HSE06+D3 predicts that NaSi₃BO₈ (P-1) has a formation energy from the elements of -2.80 eV per atom.
r2SCAN+rVV10 predicts that spinel CdCr₂O₄ (Fd-3m) has a formation energy from the elements of -2.17 eV per atom.